Relaxed structures from a DFT study of these cases:
- C on O's site with added H near the interface of amorphous HfO2 on amorphous InGaZnO4
- C on O's site near the interface of amorphous HfO2 on amorphous InGaZnO4

They can include metastable forms and reference structures, such as a clean host or a free molecule. Learned potentials proposed many of the starting structures, and made any amorphous part.

A periodic cell (CGa20Hf40In20O159Zn20, charge +3, net moment 1 μB), relaxed in r2SCAN:
260
Lattice="11 0 0 0 11 0 0 0 26.3517" pbc="T T T"
O 7.822 0.902 0.047
O 6.015 8.288 0.104
O 10.569 7.5 0.286
O 5.289 10.938 0.411
O 4.314 5.593 0.463
O 3.349 8.067 0.742
In 9.492 2.38 0.897
Ga 1.206 4.153 0.881
Zn 5.248 1.919 1.015
C 10.239 7.079 1.399
Zn 6.955 7.432 1.589
O 7.705 9.501 1.621
O 0.835 10.005 1.572
O 8.99 6.927 1.748
In 9.763 9.92 1.688
In 1.874 0.896 1.8
In 4.786 9.404 1.763
O 7.03 5.378 1.897
Zn 7.276 0.487 2.025
O 0.737 2.683 1.994
O 3.673 1.982 2.203
O 1.652 5.302 2.194
O 6.652 2.34 2.347
In 3.577 6.385 2.3
O 9.283 0.862 2.532
O 9.228 3.663 2.763
Ga 0.554 6.693 2.789
O 5.343 7.628 2.784
O 3.201 10.32 2.755
Zn 5.984 4.029 2.954
Ga 8.607 5.388 2.955
O 1.912 7.77 3.139
O 5.895 10.706 3.313
Ga 1.64 9.55 3.549
Zn 3.123 3.155 3.579
O 4.347 4.727 3.566
Zn 4.273 0.68 3.691
In 0.164 3.787 3.811
O 10.24 9.255 3.756
O 1.193 0.469 3.943
Zn 8.095 2.388 3.888
O 10.325 5.891 3.953
O 7.753 6.057 4.524
In 10.192 0.359 4.596
O 1.93 3.927 4.845
In 5.731 7.314 4.81
In 9.203 7.744 4.815
Ga 6.849 10.399 4.838
O 3.623 6.863 4.922
O 6.723 3.363 4.958
O 7.322 8.674 5.027
O 8.157 0.725 5.171
O 3.706 1.719 5.216
O 10.266 2.549 5.2
O 2.113 9.452 5.402
In 3.607 4.93 5.685
Ga 7.246 4.84 5.914
Zn 5.372 2.186 6.044
In 2.003 0.595 6.07
O 5.916 0.143 6.249
Ga 3.008 8.048 6.162
O 5.673 5.728 6.286
O 10.977 10.716 6.467
O 9.931 7.604 6.705
O 4.795 8.486 6.681
Ga 10.685 3.063 6.942
Zn 0.457 8.82 6.942
Ga 7.744 1.036 7.082
O 8.329 4.924 7.39
O 1.862 7.438 7.435
O 0.079 4.774 7.487
Ga 4.891 10.171 7.458
O 1.02 1.9 7.615
O 6.464 2.31 7.637
O 9.203 2.202 7.747
O 3.292 4.53 7.666
Ga 9.765 6.091 7.7
O 3.142 10.716 7.686
Zn 5.583 7.01 7.791
O 8.471 10.603 7.981
Zn 1.73 5.625 8.21
In 10.396 0.419 8.444
O 7.245 7.293 8.71
In 7.812 3.489 8.936
O 0.613 9.575 8.871
O 5.79 10.457 8.998
Zn 2.034 2.286 9.189
Ga 4.221 4.55 9.349
O 4.54 6.463 9.302
In 7.59 9.234 9.258
Ga 2.407 10.03 9.283
O 10.307 6.684 9.409
Zn 5.505 1.411 9.454
O 3.952 2.683 9.569
O 3.685 8.926 9.986
O 6.118 4.498 10.053
Ga 10.914 8.375 10.128
O 2.419 5.434 10.171
O 2.173 0.489 10.312
O 7.191 1.969 10.253
O 10.095 0.955 10.41
O 8.986 4.005 10.634
In 6.365 6.628 10.584
Ga 3.182 7.18 10.585
O 9.282 9.078 10.615
Ga 9.635 5.718 10.845
O 1.366 2.775 10.973
O 1.429 7.959 11.102
O 6.51 8.816 11.096
Ga 4.932 9.861 11.122
O 5.09 0.679 11.317
In 8.311 0.671 11.371
Zn 0.645 0.629 11.57
In 3.416 1.847 11.598
Zn 6.811 3.391 11.704
Ga 1.726 4.421 11.686
O 8.194 6.478 11.672
O 4.583 6.772 11.919
O -0.001 5.205 11.956
O 3.539 3.931 12.142
In 9.861 3.253 12.48
In 8.598 8.486 12.576
O 0.273 9.974 12.589
O 4.211 9.408 12.773
O 7.931 2.196 12.898
Ga 4.505 5.232 12.898
Ga 1.065 8.354 12.985
O 8.133 10.546 13.067
O 10.775 1.576 13.217
O 6.246 4.574 13.187
O 2.662 1.027 13.351
O 10.402 7.495 13.375
Zn 5.517 8.236 13.442
O 2.018 6.699 13.453
O 1.206 3.934 13.618
Zn 7.799 5.857 13.767
O 7.231 7.681 13.886
O 9.386 4.619 14.045
Zn 10.245 10.745 13.971
Hf 0.233 5.74 14.145
Zn 3.291 10.325 14.142
Hf 1.425 2.126 14.464
Hf 7.451 1.013 14.641
O 4.272 5.504 14.729
O 1.864 8.868 14.743
O 5.678 2.282 15.046
Hf 3.011 7.125 15.249
O 4.727 8.212 15.292
Hf 5.723 4.26 15.377
O 8.98 10.928 15.454
O 0.667 0.341 15.563
O 6.096 10.852 15.684
O 8.44 2.403 15.776
O 2.878 2.619 15.842
O 7.359 5.288 15.794
O 1.655 5.664 15.844
O 10.21 6.051 15.946
O 0.107 2.826 15.961
O 3.365 10.728 16.059
Hf 9.215 4.296 16.239
Hf 4.519 1.286 16.47
Hf 10.02 1.191 16.64
Hf 5.874 9.065 16.689
Hf 1.351 9.752 16.685
O 7.574 8.121 16.91
O 2.454 7.867 17.116
O 10.841 8.305 17.157
O 5.376 4.261 17.303
Hf 0.617 6.442 17.441
Hf 1.764 3.367 17.458
O 10.884 4.363 17.694
O 5.135 7.402 17.866
O 10.465 10.634 17.909
O 5.856 1.454 17.99
O 8.324 4.641 18.05
Hf 6.803 6.14 18.084
Hf 9.071 8.814 18.131
O 3.486 2.283 18.24
O 9.382 2.052 18.39
O 2.26 10.254 18.359
O 2.129 5.149 18.545
O 5.143 9.907 18.478
O 1.058 1.967 18.643
O 7.991 10.46 18.597
Hf 3.636 8.473 18.929
Hf 5.26 3.192 19.06
O 8.125 7.238 19.176
O 10.58 6.145 19.342
Hf 9.8 3.91 19.367
Hf 2.563 0.875 19.624
O 5.879 5.269 19.647
O 1.742 7.746 19.59
Hf 6.325 0.239 19.695
Hf 9.652 0.48 19.699
O 6.878 2.455 20.106
O 10.008 8.901 20.062
O 4.561 1.253 20.337
Hf 1.371 5.76 20.325
O 4.324 7.577 20.648
O 3.009 9.9 20.573
O 0.469 0.178 20.672
O 4.185 3.792 20.703
O 0.473 4.022 20.738
O 8.729 4.917 20.764
O 9.6 2.294 20.905
Hf 9.226 6.978 20.948
Hf 0.971 9.084 20.886
O 8.124 0.093 20.994
O 2.285 1.993 21.365
Hf 4.707 5.621 21.428
O 5.891 10 21.397
Hf 7.576 3.494 21.676
O 0.26 7.125 21.679
O 7.634 7.983 21.813
Hf 0.397 2.298 21.875
O 2.609 5.876 21.903
Hf 4.172 2.284 22.22
O 6.538 5.193 22.237
Hf 4.162 9.196 22.186
O 2.149 8.667 22.548
Hf 7.636 9.908 22.523
O 6.219 2.31 22.831
O 4.024 0.147 22.855
O 9.048 6.304 22.992
O 9.743 9.271 23.041
O 4.239 4.238 23.129
Hf 1.632 6.909 23.346
O 5.125 7.545 23.253
O 0.737 0.857 23.418
O 8.587 3.305 23.407
Hf 7.073 6.696 23.505
O 0.368 3.411 23.627
O 8.631 0.516 23.766
O 3.31 2.113 24.179
O 7.63 8.572 24.338
O 6.266 10.939 24.338
O 0.075 6.227 24.417
Hf 10.361 10.742 24.366
Hf 9.726 4.62 24.53
Hf 7.341 1.981 24.579
O 2.976 6.208 24.64
Hf 9.718 7.807 24.614
O 0.584 8.915 24.707
Hf 4.231 0.256 24.833
O 3.755 9.271 24.781
Hf 1.366 2.131 24.92
O 5.855 5.676 24.936
Hf 4.16 4.229 25.101
O 8.454 6.166 25.292
Hf 4.481 7.293 25.423
O 5.5 2.682 25.593
O 8.247 3.459 25.833
O 10.784 1.219 25.889
O 9.337 9.632 25.876
Hf 7.224 9.924 25.889
O 2.425 0.458 26.039
O 2.407 3.571 26.025
In 1.927 9.298 26.207
O 10.659 4.088 26.283
Zn 7.118 5.003 26.335

A periodic cell (CGa20Hf40In20O159Zn20, charge -2), relaxed in r2SCAN:
260
Lattice="11 0 0 0 11 0 0 0 26.3517" pbc="T T T"
O 7.915 1.093 0.054
O 6.095 8.353 0.084
In 1.867 9.289 0.159
O 5.201 0.06 0.439
O 4.443 5.655 0.401
Ga 0.895 4.408 0.727
O 3.502 8.194 0.659
C 10.519 5.814 0.816
Zn 5.218 2.02 1.038
In 9.604 2.143 0.958
O 0.17 7.243 1.131
O 7.538 9.814 1.531
Zn 6.988 7.506 1.641
O 7.21 5.457 1.711
O 0.711 10.027 1.725
In 4.875 9.556 1.831
In 1.812 0.954 1.869
O 0.691 2.771 1.911
In 9.612 9.545 1.915
Zn 7.28 0.639 2.099
Ga 9.068 5.55 2.136
O 3.608 2.092 2.176
O 1.982 5.254 2.158
In 3.731 6.515 2.198
O 6.62 2.433 2.365
O 8.767 7.539 2.414
O 9.305 0.74 2.616
O 9.212 3.646 2.65
Ga 0.823 6.62 2.796
O 5.364 7.743 2.811
O 3.153 10.402 2.752
Zn 3.023 3.689 3.008
Zn 6.292 4.236 3.006
O 2.075 7.841 3.1
O 5.806 10.855 3.4
O 4.557 4.864 3.494
Ga 1.569 9.579 3.582
Zn 4.161 0.882 3.701
In 0.11 3.77 3.774
O 10.476 5.888 3.791
Zn 8.168 2.483 3.932
O 10.401 9.257 3.949
O 1.185 0.553 4.007
In 10.169 0.34 4.621
O 7.611 6.006 4.568
In 9.104 7.59 4.572
O 1.98 3.909 4.651
In 5.757 7.203 4.812
Ga 6.8 10.397 4.853
O 6.752 3.301 5.038
O 3.631 6.779 5
O 7.281 8.679 5.007
O 8.137 0.71 5.199
O 10.176 2.593 5.193
O 3.705 1.678 5.378
O 2.062 9.425 5.435
In 3.651 4.764 5.614
Ga 7.236 4.831 5.933
In 1.993 0.617 6.088
Zn 5.378 2.184 6.07
Ga 2.982 8.005 6.162
O 5.955 0.111 6.341
O 5.615 5.607 6.388
O 9.902 7.557 6.518
O 10.963 10.761 6.511
O 4.75 8.478 6.715
Zn 0.378 8.822 6.815
Ga 10.627 3.072 6.937
Ga 7.719 1.009 7.081
O 0.068 4.788 7.419
O 8.329 4.923 7.415
O 1.811 7.465 7.46
Ga 4.861 10.154 7.482
O 0.978 1.937 7.628
O 3.239 4.481 7.644
Ga 9.758 6.116 7.605
O 6.438 2.276 7.699
O 3.121 10.725 7.717
O 9.173 2.197 7.763
Zn 5.556 6.991 7.765
O 8.456 10.616 8.045
Zn 1.722 5.627 8.123
In 10.379 0.439 8.477
O 7.205 7.293 8.714
In 7.778 3.499 8.928
O 0.574 9.574 8.867
O 5.728 10.417 9.065
Zn 2.025 2.295 9.17
Ga 4.189 4.541 9.297
O 4.5 6.46 9.287
O 10.283 6.68 9.347
In 7.572 9.221 9.279
Ga 2.367 10.007 9.268
Zn 5.49 1.398 9.426
O 3.93 2.667 9.581
O 3.637 8.915 10.018
O 6.071 4.494 10.052
Ga 10.902 8.342 10.088
O 2.403 5.399 10.154
O 2.159 0.47 10.318
O 7.145 2 10.278
O 10.036 0.975 10.464
O 9.045 3.979 10.565
In 6.335 6.602 10.568
Ga 3.152 7.152 10.561
O 9.28 9.031 10.639
Ga 9.648 5.697 10.788
O 1.33 2.747 10.973
O 1.399 7.914 11.095
O 6.488 8.773 11.13
Ga 4.92 9.851 11.102
In 8.198 0.585 11.328
O 5.105 0.672 11.346
Zn 0.621 0.627 11.552
In 3.405 1.816 11.582
O 8.191 6.417 11.646
Zn 6.694 3.308 11.713
Ga 1.712 4.399 11.656
O 0.01 5.215 11.926
O 4.548 6.755 11.916
O 3.511 3.899 12.154
In 9.824 3.177 12.388
In 8.573 8.429 12.569
O 0.321 9.982 12.593
O 4.216 9.414 12.783
O 7.893 2.134 12.888
Ga 4.46 5.22 12.892
Ga 1.064 8.345 12.971
O 8.129 10.495 13.081
O 10.783 1.576 13.242
O 6.182 4.51 13.166
O 2.685 1.026 13.364
O 10.403 7.494 13.374
Zn 5.503 8.217 13.441
O 2.019 6.708 13.461
O 1.23 3.934 13.607
Zn 7.77 5.771 13.677
O 7.204 7.602 13.858
Zn 10.216 10.729 13.917
O 9.4 4.571 13.968
Hf 0.23 5.717 14.102
Zn 3.292 10.32 14.161
Hf 1.441 2.132 14.453
Hf 7.44 0.97 14.63
O 4.257 5.511 14.728
O 1.858 8.865 14.758
O 5.67 2.255 15.077
Hf 2.993 7.135 15.268
O 4.713 8.214 15.307
Hf 5.681 4.236 15.383
O 8.983 10.883 15.428
O 0.699 0.332 15.54
O 8.457 2.361 15.713
O 7.352 5.209 15.659
O 6.103 10.837 15.729
O 1.656 5.65 15.83
O 2.898 2.618 15.856
O 0.12 2.809 15.94
O 10.202 6.025 15.887
O 3.384 10.722 16.073
Hf 9.2 4.272 16.161
Hf 4.532 1.272 16.528
Hf 10.032 1.163 16.573
Hf 1.317 9.748 16.707
Hf 5.835 9.048 16.75
O 7.518 8.063 16.918
O 2.402 7.859 17.141
O 10.8 8.277 17.112
O 5.4 4.279 17.325
Hf 0.591 6.426 17.413
Hf 1.773 3.367 17.465
O 10.887 4.355 17.645
O 10.494 10.615 17.83
O 8.31 4.617 17.922
O 5.09 7.414 17.892
O 5.869 1.48 18.043
Hf 6.754 6.117 18.112
Hf 9.043 8.775 18.126
O 9.329 1.972 18.3
O 3.481 2.287 18.269
O 2.26 10.286 18.35
O 2.113 5.164 18.539
O 5.118 9.93 18.518
O 7.962 10.416 18.564
O 1.03 2.005 18.659
Hf 3.551 8.521 18.996
Hf 5.246 3.226 19.145
O 8.12 7.199 19.182
Hf 9.82 3.764 19.271
O 10.585 6.175 19.282
Hf 9.681 0.418 19.651
Hf 2.565 0.862 19.681
O 5.822 5.321 19.659
O 1.674 7.805 19.686
Hf 6.325 0.258 19.75
O 9.975 9.003 19.965
O 6.86 2.534 20.184
Hf 1.37 5.791 20.337
O 4.573 1.282 20.375
O 8.6 4.777 20.447
O 0.527 0.187 20.617
O 4.272 7.614 20.636
O 3.017 9.947 20.61
O 0.403 4.066 20.706
O 9.696 2.217 20.765
O 4.159 3.836 20.757
O 8.12 0.181 20.935
Hf 9.256 6.661 20.879
Hf 0.79 9.137 21.035
O 2.275 2.018 21.383
O 6.002 9.924 21.442
Hf 4.668 5.722 21.529
O 0.156 7.049 21.702
Hf 7.596 3.567 21.764
Hf 0.386 2.272 21.878
O 2.553 5.931 21.94
O 7.953 7.834 21.851
O 6.487 5.21 22.223
Hf 4.198 9.246 22.241
Hf 4.144 2.351 22.305
Hf 7.938 9.785 22.408
O 2.089 8.703 22.59
O 10.102 9.554 22.603
O 4.042 0.242 22.836
O 8.892 5.522 22.755
O 6.181 2.465 22.878
O 5.081 7.399 23.065
O 4.141 4.298 23.176
O 8.759 2.854 23.281
Hf 1.576 6.955 23.401
O 0.595 0.849 23.455
O 0.441 3.434 23.51
Hf 7.221 6.716 23.497
O 8.531 0.102 24.034
O 7.244 8.775 24.1
O 3.263 2.151 24.287
Hf 9.666 4.447 24.354
O 0.032 6.097 24.363
Hf 10.416 10.459 24.412
O 3.966 9.279 24.522
O 6.133 0.335 24.555
Hf 7.318 2.034 24.604
O 2.952 6.335 24.701
O 5.892 5.82 24.833
Hf 4.139 0.271 24.866
O 0.658 8.678 24.921
Hf 1.181 2.115 25.005
Hf 3.987 4.319 25.145
O 8.485 6.387 25.097
Hf 4.615 7.403 25.296
O 8.135 3.719 25.545
O 5.531 3.032 25.735
Hf 10.122 7.314 25.682
Hf 7.251 10.044 25.791
O 10.839 0.818 25.943
O 10.674 3.348 25.892
O 2.238 3.712 26.002
O 9.311 9.285 25.976
O 2.401 0.38 26.101
Zn 6.729 4.837 26.306

A periodic cell (CGa20Hf40In20O159Zn20, charge -1, net moment 1 μB), relaxed in r2SCAN:
260
Lattice="11 0 0 0 11 0 0 0 26.3517" pbc="T T T"
O 7.914 1.088 0.067
O 6.09 8.358 0.094
In 1.868 9.292 0.153
O 4.444 5.658 0.411
O 5.207 0.065 0.452
Ga 0.902 4.416 0.725
O 3.497 8.196 0.67
C 10.526 5.824 0.828
In 9.604 2.148 0.949
Zn 5.218 2.022 1.036
O 0.166 7.259 1.141
O 7.547 9.804 1.541
Zn 6.988 7.504 1.639
O 7.21 5.454 1.711
O 0.717 10.029 1.734
In 4.873 9.552 1.83
In 1.816 0.957 1.865
O 0.699 2.775 1.921
In 9.617 9.539 1.913
Zn 7.275 0.633 2.086
Ga 9.067 5.551 2.135
O 3.612 2.094 2.183
O 1.984 5.257 2.169
In 3.727 6.52 2.198
O 6.614 2.428 2.383
O 8.762 7.531 2.428
O 9.299 0.755 2.626
O 9.212 3.65 2.652
Ga 0.819 6.621 2.798
O 5.364 7.739 2.816
O 3.157 10.405 2.76
Zn 3.017 3.691 3.001
Zn 6.282 4.237 2.99
O 2.072 7.838 3.116
O 5.811 10.85 3.405
O 4.556 4.856 3.514
Ga 1.575 9.581 3.578
Zn 4.17 0.885 3.698
In 0.11 3.772 3.77
O 10.481 5.886 3.804
Zn 8.156 2.473 3.909
O 1.19 0.557 4.016
O 10.393 9.261 3.954
In 10.171 0.345 4.614
O 7.612 5.998 4.58
In 9.104 7.586 4.573
O 1.981 3.904 4.656
In 5.763 7.191 4.809
Ga 6.806 10.388 4.853
O 3.64 6.787 5
O 7.279 8.669 5.022
O 6.761 3.283 5.053
O 8.143 0.698 5.209
O 10.186 2.594 5.194
O 3.715 1.679 5.382
O 2.065 9.429 5.436
In 3.639 4.776 5.607
Ga 7.234 4.819 5.937
In 1.999 0.614 6.081
Zn 5.395 2.165 6.065
Ga 2.985 8.009 6.159
O 5.96 0.103 6.342
O 5.609 5.591 6.386
O 9.899 7.55 6.521
O 10.964 10.756 6.504
O 4.75 8.474 6.722
Zn 0.38 8.815 6.804
Ga 10.63 3.068 6.935
Ga 7.722 0.999 7.083
O 0.065 4.781 7.432
O 8.328 4.912 7.419
O 1.809 7.456 7.446
Ga 4.861 10.151 7.481
O 0.986 1.933 7.617
O 3.239 4.48 7.633
Ga 9.754 6.111 7.607
O 6.443 2.266 7.704
O 3.123 10.723 7.714
O 9.178 2.188 7.76
Zn 5.55 6.979 7.76
Zn 1.721 5.625 8.126
O 8.455 10.612 8.058
In 10.387 0.427 8.46
O 7.199 7.281 8.706
In 7.786 3.483 8.93
O 0.576 9.566 8.855
O 5.734 10.415 9.058
Zn 2.026 2.293 9.163
Ga 4.19 4.537 9.29
O 4.499 6.451 9.284
O 10.268 6.686 9.346
In 7.562 9.207 9.265
Ga 2.365 10.005 9.266
Zn 5.492 1.396 9.433
O 3.931 2.671 9.572
O 6.081 4.485 10.038
O 3.637 8.912 10.009
O 2.393 5.405 10.142
Ga 10.892 8.35 10.085
O 2.153 0.473 10.304
O 7.159 1.978 10.278
O 10.062 0.964 10.437
O 9.028 3.979 10.579
In 6.329 6.6 10.568
Ga 3.148 7.151 10.557
O 9.268 9.046 10.622
Ga 9.636 5.7 10.788
O 1.334 2.756 10.958
O 1.392 7.92 11.084
O 6.486 8.777 11.11
Ga 4.918 9.849 11.101
In 8.255 0.618 11.345
O 5.082 0.673 11.329
Zn 0.632 0.63 11.557
In 3.395 1.828 11.578
O 8.183 6.431 11.637
Zn 6.721 3.323 11.707
Ga 1.706 4.406 11.651
O 0.002 5.218 11.918
O 4.545 6.756 11.904
O 3.502 3.91 12.148
In 9.84 3.207 12.415
In 8.572 8.443 12.561
O 0.292 9.972 12.572
O 4.218 9.418 12.781
O 7.908 2.153 12.885
Ga 4.459 5.226 12.891
Ga 1.058 8.345 12.965
O 8.092 10.502 13.054
O 10.779 1.572 13.22
O 6.182 4.521 13.153
O 2.661 1.022 13.344
O 2.015 6.708 13.447
O 10.394 7.495 13.362
Zn 5.505 8.236 13.459
O 1.203 3.93 13.598
Zn 7.762 5.784 13.69
O 7.205 7.617 13.852
Zn 10.247 10.728 13.938
O 9.392 4.59 13.971
Hf 0.226 5.727 14.107
Zn 3.289 10.326 14.158
Hf 1.437 2.131 14.459
Hf 7.428 0.973 14.624
O 4.256 5.52 14.722
O 1.852 8.869 14.743
O 5.66 2.259 15.068
Hf 2.99 7.145 15.262
O 4.711 8.225 15.312
Hf 5.675 4.24 15.386
O 8.973 10.884 15.406
O 0.682 0.327 15.521
O 8.442 2.363 15.711
O 7.346 5.211 15.659
O 6.097 10.839 15.726
O 1.65 5.663 15.819
O 2.889 2.623 15.85
O 0.105 2.804 15.934
O 10.197 6.027 15.891
O 3.366 10.738 16.066
Hf 9.196 4.273 16.166
Hf 4.532 1.273 16.528
Hf 10.014 1.162 16.569
Hf 1.315 9.752 16.709
Hf 5.843 9.048 16.759
O 7.521 8.055 16.92
O 2.401 7.866 17.133
O 10.802 8.278 17.113
O 5.393 4.275 17.323
Hf 0.591 6.427 17.414
Hf 1.772 3.365 17.471
O 10.886 4.353 17.642
O 10.496 10.618 17.82
O 8.308 4.618 17.926
O 5.092 7.416 17.893
O 5.87 1.48 18.042
Hf 6.757 6.118 18.116
Hf 9.045 8.771 18.13
O 9.326 1.972 18.298
O 3.48 2.285 18.266
O 2.259 10.286 18.35
O 2.112 5.163 18.535
O 5.116 9.933 18.516
O 7.962 10.413 18.558
O 1.029 2.007 18.666
Hf 3.553 8.52 18.997
Hf 5.245 3.224 19.146
O 8.121 7.198 19.189
Hf 9.824 3.761 19.274
O 10.586 6.173 19.284
Hf 9.686 0.415 19.65
Hf 2.567 0.86 19.684
O 5.823 5.316 19.66
O 1.676 7.802 19.682
Hf 6.327 0.259 19.751
O 9.981 9.011 19.964
O 6.858 2.529 20.187
Hf 1.371 5.788 20.338
O 4.573 1.28 20.376
O 8.604 4.773 20.453
O 0.531 0.187 20.62
O 4.275 7.614 20.639
O 3.018 9.945 20.611
O 0.405 4.064 20.709
O 9.7 2.212 20.762
O 4.159 3.834 20.76
O 8.123 0.176 20.932
Hf 9.257 6.658 20.885
Hf 0.797 9.135 21.034
O 2.278 2.017 21.387
O 6.003 9.925 21.445
Hf 4.67 5.72 21.53
O 0.159 7.049 21.702
Hf 7.591 3.566 21.763
Hf 0.387 2.268 21.878
O 2.555 5.929 21.941
O 7.954 7.834 21.856
O 6.487 5.21 22.228
Hf 4.199 9.245 22.243
Hf 4.145 2.351 22.307
Hf 7.939 9.784 22.41
O 2.092 8.701 22.593
O 10.101 9.556 22.609
O 4.043 0.24 22.842
O 8.893 5.528 22.762
O 6.182 2.461 22.886
O 5.082 7.403 23.073
O 4.143 4.297 23.179
O 8.76 2.855 23.278
Hf 1.578 6.952 23.401
O 0.599 0.848 23.462
O 0.441 3.431 23.514
Hf 7.223 6.717 23.502
O 8.532 0.107 24.042
O 7.253 8.774 24.109
O 3.267 2.152 24.295
Hf 9.672 4.441 24.349
O 0.034 6.095 24.368
Hf 10.419 10.461 24.412
O 3.959 9.28 24.536
O 6.136 0.329 24.563
Hf 7.325 2.026 24.602
O 2.953 6.333 24.706
O 5.891 5.819 24.838
Hf 4.142 0.27 24.869
O 0.657 8.68 24.924
Hf 1.187 2.12 25.007
Hf 3.994 4.321 25.147
O 8.483 6.38 25.11
Hf 4.612 7.402 25.298
O 8.153 3.701 25.556
O 5.54 3.037 25.744
Hf 10.122 7.31 25.683
Hf 7.257 10.039 25.796
O 10.687 3.359 25.9
O 10.843 0.824 25.951
O 2.248 3.713 26.013
O 9.316 9.285 25.986
O 2.406 0.381 26.113
Zn 6.744 4.831 26.297
